optB88-vdW//r²SCAN+rVV10 run on bare W(110), reaction HfI4 → HfI3* + I* at a full inhibitor layer of aniline (bound by aniline → C6H6N* + ½ H2; 2.7 per nm²), 1.48 nm² cell (remark: not checked against measurements) finished: energy of the adsorbed products relative to the separated reactants = -1.36 eV
optB88-vdW//r²SCAN+rVV10 run on amorphous Si3N4 with surface densities of 4.3 NH2 and 4.3 NH per nm², reaction C4H7O2* + H2O → nPrCOOH + OH* at a full inhibitor layer of butanoic acid (bound by nPrCOOH + NH2* → C4H7O2* + NH3; 4.3 per nm²), 1.16 nm² surface unit cell (remark: r2SCAN+rVV10 missed its lab check on layers' densities and losses; its edge-sharing tetrahedra may be unusually reactive; one patch of a glass that a learned potential made; the slab has a lower form) finished: energy of the adsorbed products relative to the separated reactants = -0.43 eV, reaction energy to the fully separated products, referenced to the separated reactants = 0.34 eV, energy required to desorb the gaseous product = 0.77 eV
r²SCAN+rVV10 run on bare cubic-phase TaN(100) with a distortion, reaction Hf(NO3)4 → HfN4O12* (with its ring open), 1.54 nm² surface unit cell (remark: not checked against measurements; a structure isn't fully relaxed; the ideal slab's distortion is peculiar to this cell) finished: annealed-surface reaction energy, separated reactants to adsorbed products = -9.37 eV
optB88-vdW//r²SCAN+rVV10 run on a-HfO2 (6.7 OH/nm²), reaction CHO2* + H2O → HCOOH + OH* at a full inhibitor layer of HCOOH (bound by HCOOH + OH* → CHO2* + H2O; 6.7 per nm²), 1.19 nm² surface unit cell (remark: r2SCAN+rVV10 missed its lab check on layers' densities and losses; one patch of a glass that a learned potential made) finished: energy of the adsorbed products relative to the separated reactants = -0.27 eV, reaction energy to the fully separated products, referenced to the separated reactants = 0.51 eV, energy required to desorb the gaseous product = 0.78 eV
r²SCAN+rVV10 run on bare TiN(100) slab, reaction Mo(CO)6 → Mo(CO)5* + CO* at a full inhibitor layer of benzotriazole (bound by benzotriazole → C6H4N3* + ½ H2; 5.0 per nm²), less one molecule per cell,, 1.78 nm² surface unit cell (remark: not checked against measurements; a structure isn't fully relaxed) finished: energy of the adsorbed products relative to the separated reactants = 1.34 eV
ωB97M-V//r²SCAN+rVV10 run on methylated amorphous SiO2 (a model of SiOCH), with 2.8 Si-CH3 and 1.4 OH per nm², reaction CoCp(CO)2 → Co(C5H5)(CO)* + CO (CoCp(CO)2 = dicarbonyl(cyclopentadienyl)cobalt) at a full inhibitor layer of acetic acid (bound by AcOH + OH* → C2H3O2* + H2O; 0.7 per nm²), 1.45 nm² cell (remark: not checked against measurements; one patch of a glass that a learned potential made; the slab may have a lower form) finished: energy of the adsorbed products relative to the separated reactants = 0.72 eV, reaction energy to the fully separated products, referenced to the separated reactants = 0.97 eV
ωB97M-V//r²SCAN+rVV10 run on silicon (100)-(2×1) surface in which every dimer carries one OH group and one hydrogen atom (OH always on the same side of the row), reaction O-H* + HfCp(NMe2)3 → O-Hf(C5H5)(NMe2)2* + HNMe2 (HfCp(NMe2)3 = (cyclopentadienyl)tris(dimethylamido)hafnium), 1.18 nm² surface unit cell (remark: not checked against measurements) finished: energy of the adsorbed products relative to the separated reactants = -2.00 eV, reaction energy to the fully separated products, referenced to the separated reactants = -1.38 eV, E(separated products) − E(separated reactants), with the surface annealed = -1.64 eV, energy required to desorb the gaseous product = 0.62 eV
r²SCAN+rVV10 run on amorphous Al2O3 with 7.2 OH per nm², reaction O-[C6H12BO2]* + MoO2Cl2 → O-MoO2Cl* + [C6H12BO2]Cl at a full inhibitor layer of pinacolborane (bound by HBpin + H* → BC6H12O2* + H2; 2.7 per nm²), 1.11 nm² cell (remark: not checked against measurements; one patch of a glass that a learned potential made; the slab has a lower form) finished: energy of the adsorbed products relative to the separated reactants = 0.00 eV, reaction energy to the fully separated products, referenced to the separated reactants = 0.56 eV
optB88-vdW//r²SCAN+rVV10 run on amorphous MoO3 slab with a surface OH density of 4.1 per nm², modeling the native oxide on molybdenum, reaction O-H* + Ru(EtCp)2 → O-Ru(EtCp)* + EtCpH (Ru(EtCp)2 = bis(ethylcyclopentadienyl)ruthenium) at a full inhibitor layer of ethanol (bound by EtOH + OH* → C2H5O* + H2O; 3.4 per nm²), less one molecule per cell,, 1.46 nm² surface unit cell (remark: not checked against measurements; a structure isn't fully relaxed; one patch of a glass that a learned potential made) finished: reaction energy to the fully separated products, referenced to the separated reactants = 0.32 eV
rev-vdW-DF2//r²SCAN+rVV10 run on clean Ru(0001), reaction HfCl4 → HfCl3* + Cl* at a full inhibitor layer of butyltrihydroxysilane (bound by Si(nBu)(OH)3 → SiC4H11O3* + ½ H2; 5.1 per nm²), 1.57 nm² surface unit cell (remark: not checked against measurements; the inhibitors move aside, over an unknown barrier) finished: energy of the adsorbed products relative to the separated reactants = -0.18 eV
rev-vdW-DF2//r²SCAN+rVV10 run on clean Cu(111), reaction CoCp(CO)2 → Co(C5H5)(CO)* + CO* (CoCp(CO)2 = dicarbonyl(cyclopentadienyl)cobalt) at a full inhibitor layer of acetylacetone (enol) (bound by Hacac → C5H7O2* + ½ H2; 2.7 per nm²), less one molecule per cell,, 1.48 nm² surface unit cell (remark: not checked against measurements; the inhibitors move aside, over an unknown barrier) finished: energy of the adsorbed products relative to the separated reactants = -0.93 eV
r²SCAN+rVV10 run on clean Mo(110), reaction MoCl5 → MoCl4* + Cl* at a full inhibitor layer of iodoethane (bound by EtI → C2H5* + I*; 2.6 per nm²), less one molecule per cell,, 1.54 nm² surface unit cell (remark: not checked against measurements; the inhibitors move aside, over an unknown barrier) finished: energy of the adsorbed products relative to the separated reactants = -5.99 eV
optB88-vdW//r²SCAN+rVV10 run on wurtzite-structure (B4) CoO(0001) with 5.7 bridging OH per nm², standing in for the native oxide of cobalt, reaction O-[C6H11]* + HfCl4 → O-HfCl3* + [C6H11]Cl* at a full inhibitor layer of 3-hexyne (bound by hexyne + H* → C6H11*; 2.8 per nm²), less one molecule per cell,, 1.40 nm² surface unit cell (remark: not checked against measurements; other bonds change too; this method nearly closes the oxide's gap) finished: energy of the adsorbed products relative to the separated reactants = -1.48 eV